First-principles data

crystal	symmetry	system	method	remark	result
CoNb	#62	-	vdW-DF	-	density of states within about 0.4 eV of the Fermi level 0.826 states/eV per atom
Ta5HfC6	#164	-	r²SCAN	-	density of states within about 0.4 eV of the Fermi level 0.286 states/eV per atom
Ga2Au6Sr	#12	neutral antisite gold on the strontium sublattice, 36 atoms per supercell	GGA-PBEsol	-	density of states within about 0.4 eV of the Fermi level 0.342 states/eV per atom
Ni3Si	#139	-	r2SCAN+rVV10	-	density of states within about 0.4 eV of the Fermi level 0.919 states/eV per atom
Ag3SiTe4	#31	-	r²SCAN	-	density of states within about 0.4 eV of the Fermi level 0.479 states/eV per atom
AgPd2W	#123	-	HISS	-	density of states within about 0.4 eV of the Fermi level 0.395 states/eV per atom; shear modulus (Hill average) 71.39 GPa; Young's modulus (Hill average) 189.0 GPa; elastic constant C11 355.8 GPa; elastic constant C12 80.46 GPa; elastic constant C13 132.4 GPa
Zr6C2N	#162	-	HSE12s	doubtful: the cell's symmetry or starting geometry may have kept it from a lower structure	density of states within about 0.4 eV of the Fermi level 0.629 states/eV per atom
Zn2Ni3Ba	#191	gallium substitutional on zinc, doped with 16.7% gallium	r²SCAN	-	density of states within about 0.4 eV of the Fermi level 0.466 states/eV per atom
Ru3Nb2Y	#123	neutral antisite ruthenium on the niobium sublattice, 24 atoms per supercell	MS-B86bl	-	density of states within about 0.4 eV of the Fermi level 0.821 states/eV per atom
Ba5Sr5Mg2	C2/m	neutral Mg vacancy, 36-atom cell	r2SCAN+D3(BJ)	-	density of states within about 0.4 eV of the Fermi level 1.347 states/eV per atom
MoTiC	#160	nitrogen substitutional on carbon (site 2 of 2), 1 of 8 replaced	WC	-	density of states within about 0.4 eV of the Fermi level 0.732 states/eV per atom
Zn3Pt2Pd2Sc2	#8	-	SCAN+rVV10	-	density of states within about 0.4 eV of the Fermi level 0.319 states/eV per atom
rock-salt ZrN	#225	-	GGA-PBEsol	-	density of states within about 0.4 eV of the Fermi level 0.322 states/eV per atom
Sn3Te4	#166	neutral tellurium interstitial, 28 atoms per supercell	vdW-DF2	-	density of states within about 0.4 eV of the Fermi level 0.548 states/eV per atom
ScZr3Mg3	#63	-	SOGGA11	-	density of states within about 0.4 eV of the Fermi level 0.761 states/eV per atom; energy of mixing from Mg3Zr4 and Mg3Sc4 in the I4/mmm structure -8.669 meV/atom
Pd4ScLa2Sb3	#21	-	rMS-RPBEl	-	density of states within about 0.4 eV of the Fermi level 0.503 states/eV per atom
Ti3TaC2	P63/mmc	-	HISS	-	density of states within about 0.4 eV of the Fermi level 0.438 states/eV per atom
MnVTa	#74	neutral vacancy on the manganese sublattice, 36 atoms per supercell	r²SCAN	doubtful: the cells may be in different spin or electronic states, so their differences needn't come from the stated change	density of states within about 0.4 eV of the Fermi level 0.879 states/eV per atom
Rh7Nb3	#2	neutral antisite niobium on the rhodium sublattice (site 1 of 4), 30 atoms per supercell	DFT-LDA	-	density of states within about 0.4 eV of the Fermi level 0.739 states/eV per atom
GaZn7Ag4Mg4	#12	near pair	HSE	-	density of states within about 0.4 eV of the Fermi level 0.249 states/eV per atom
SnCu4Y2Ge3	#21	zinc substitutional on copper (site 3 of 3), 1 of 12 replaced	r²SCAN	-	density of states within about 0.4 eV of the Fermi level 0.289 states/eV per atom
Ca2CoSn8	P4/mmm	neutral Sn-on-Ca antisite, 33-atom cell	HSE	-	density of states within about 0.4 eV of the Fermi level 0.344 states/eV per atom
Ga4Au3IrLa2	#115	neutral vacancy on the gold sublattice (5-fold site), 30 atoms per supercell	r²SCAN	-	density of states within about 0.4 eV of the Fermi level 0.566 states/eV per atom
Ga3CuAu4La2	#115	nickel substitutional on gold (site 2 of 3), 1 of 16 replaced	r²SCAN	-	density of states within about 0.4 eV of the Fermi level 0.540 states/eV per atom
ZrSrPI	#160	calcium substitutional on strontium, 1 of 7 replaced	OFR2	doubtful: the average over energy may be far from the value at the Fermi level itself, and can even change the other way	density of states within about 0.4 eV of the Fermi level 0.615 states/eV per atom
Ag2RhMg3	#164	-	r²SCAN	-	density of states within about 0.4 eV of the Fermi level 0.307 states/eV per atom
GaIn2Te2Se	#5	sulfur substitutional on selenium, 1 of 5 replaced	BEEF-vdW	-	density of states within about 0.4 eV of the Fermi level 0.426 states/eV per atom
Mo3TaS7Se	#156	-	rVV10	-	density of states within about 0.4 eV of the Fermi level 0.206 states/eV per atom
YbCdGe	P31m	-	GGA-PBEsol	doubtful	density of states within about 0.4 eV of the Fermi level 3.288 states/eV per atom
hexagonal close-packed Al	-	lithium substitutional, doped with 4.17% lithium	GGA-PBEsol	-	density of states within about 0.4 eV of the Fermi level 0.427 states/eV per atom
Zr4V3N7	R3m	-	HSE	-	density of states within about 0.4 eV of the Fermi level 0.354 states/eV per atom
NiCuZr4	#97	-	HISS	-	density of states within about 0.4 eV of the Fermi level 0.782 states/eV per atom